First-principles data

| formula | symmetry | theory | calculated band-gap energy [eV] |
|---|---|---|---|
| intermetallic PtCu$_2$Al$_4$ | C2/m | DFT-PBEsol | 0.0 |
| Cs2 H1 K1 O8 Te2 | C2/m | GW (G₀W₀@HSE06) | 6.7 |